Simulation summary

Compound; System; Method; Remark; Result
B2H6 on partially silylated alpha-cristobalite SiO2(101) with 2.4 OSiMe3 and 2.4 OH per nm²; not dissociated, surface concentration 0.61E14 cm-2; HSE06-D3//r2SCAN+rVV10; "not checked against measurements; one of several forms of this termination"; ΔE_ads (negative means binding) -0.35 eV
H2O adsorbed on a clean amorphous InGaZnO4 surface; not dissociated, surface concentration 0.86E14 cm-2; r2SCAN+rVV10; "not checked against measurements; one small patch, and a learned potential made the glass; at best metastable, as a reacted form is lower in r2SCAN+rVV10"; ΔE_ads (negative means binding) -1.45 eV
H2 adsorbed on Mo(110) with an Cl precoverage of 5.3 nm⁻²; surface cell area 1.12 nm²; RPBE//rev-vdW-DF2; the same calculation in rev-vdW-DF2 missed its lab check on clean surfaces; binding energy to the surface (negative if bound) 0.13 eV
EtCOOH adsorbed on bare Si(100), with buckled dimers (p(2×2)); not dissociated, surface concentration 0.85E14 cm-2; ωB97M-V//r2SCAN+rVV10; the same calculation in r2SCAN+rVV10 missed its lab check; ΔE_ads (negative means binding) -1.75 eV